DFT results

r²SCAN+SOC gives holes in the valence band of GeRuS (Pmn21, orthorhombic) (remark: The undoped crystal's own electrons and holes change the coefficient by 10 μV/K or more up to 10¹⁸ per cm³ at 600 K and up to 10¹⁹ at 900 K, and the second set's often at heavier doping and lower temperature too. Those values, of which some even have their sign reversed, hang on the gap, and on giving electrons and holes the same relaxation time. r2SCAN usually makes a gap too narrow. HSE06 gives these bands a gap of 1.34 eV) a thermopower S with 1e+18 carriers/cm³ at 300 K of 558 μV/K, a thermopower S with 1e+19 carriers/cm³ at 300 K of 363 μV/K, a thermopower S with 1e+20 carriers/cm³ at 300 K of 188 μV/K and a thermopower S with 1e+21 carriers/cm³ at 300 K of 59 μV/K. r²SCAN+rVV10 and HSE06 gives CrS6F2 (C2/m, monoclinic) (remark: has imaginary modes) a high-frequency dielectric constant of 4.30, a refraction index of 2.07, a Δn of 0.301, a R (below Eg) of 0.122, an electronic part of the polarisability (αel) of 20.8 Å³ per formula unit and a highest polar LO phonon frequency of 464 cm^-1.